Simulation summary

Formula; Symmetry; Functional; Result
Hg2BeTe3 (mercury beryllium telluride); Cmc2_1, no. 36; r2SCAN+rVV10; "distance between the nearest beryllium and tellurium atoms 2.43 angstrom; distance between the nearest mercury and tellurium atoms 2.82 angstrom"
U2O2Cl5; Cmmm, no. 65; r2SCAN+U; "distance between the nearest uranium and oxygen atoms 2.06 angstrom; distance between the nearest uranium and chlorine atoms 2.75 angstrom"
CaFe3Ti4O12 (calcium iron titanium oxide); Im-3, no. 204; r2SCAN+U; "distance between the nearest titanium and oxygen atoms 1.96 angstrom; distance between the nearest iron and oxygen atoms 2.06 angstrom; distance between the nearest calcium and oxygen atoms 2.64 angstrom"
CoTi2O2(PO4)2; P2_1/c, no. 14; r2SCAN+U; "distance between the nearest phosphorus and oxygen atoms 1.52 angstrom; distance between the nearest titanium and oxygen atoms 1.75 angstrom; distance between the nearest cobalt and oxygen atoms 2.08 angstrom"
1T-silicon ditelluride; -; r2SCAN+rVV10; distance between the nearest silicon and tellurium atoms 2.71 angstrom
Y2AlSi2; Immm; r²SCAN; "nearest-neighbour spacing d(Si–Si) 2.39 angstrom; distance between the nearest aluminum and silicon atoms 2.63 angstrom; distance between the nearest yttrium and silicon atoms 3.00 angstrom"
Fe3N2; Pbcm; r²SCAN; distance between the nearest iron and nitrogen atoms 1.79 angstrom
Sr4PtO6 (strontium platinum oxide); R-3c, no. 167; r²SCAN; "distance between the nearest platinum and oxygen atoms 2.07 angstrom; distance between the nearest strontium and oxygen atoms 2.46 angstrom"
BiCuS2 (bismuth copper sulfide); Pnma, no. 62; r2SCAN+rVV10; "distance between the nearest copper and sulfur atoms 2.27 angstrom; distance between the nearest bismuth and sulfur atoms 2.57 angstrom"
PtVTe5 (platinum vanadium telluride); Cmcm, no. 63; r2SCAN+rVV10; "distance between the nearest platinum and tellurium atoms 2.67 angstrom; distance between the nearest vanadium and tellurium atoms 2.75 angstrom"
chalcopyrite zinc silicon arsenide; -; r²SCAN; "distance between the nearest silicon and arsenic atoms 2.37 angstrom; distance between the nearest zinc and arsenic atoms 2.45 angstrom"
pyrite-type GeN2; Pa-3, no. 205; r²SCAN; "nearest-neighbour spacing d(N–N) 1.45 angstrom; distance between the nearest germanium and nitrogen atoms 2.01 angstrom"
Ni5AlSe2 (nickel aluminum selenide); I4/mmm, no. 139; r2SCAN+rVV10; "distance between the nearest nickel and selenium atoms 2.31 angstrom; distance between the nearest nickel and aluminum atoms 2.49 angstrom; nearest-neighbour spacing d(Ni–Ni) 2.49 angstrom"
O1-nickel dioxide; -; r2SCAN+U+rVV10; distance between the nearest nickel and oxygen atoms 1.86 angstrom
AuSe2Br; Cm, no. 8; r2SCAN+rVV10; "distance between the nearest gold and selenium atoms 2.51 angstrom; nearest-neighbour spacing d(Se–Se) 2.52 angstrom; distance between the nearest selenium and bromine atoms 2.79 angstrom"
Ti4CN3; R-3m, no. 166; r²SCAN; "distance between the nearest titanium and carbon atoms 2.12 angstrom; distance between the nearest titanium and nitrogen atoms 2.12 angstrom"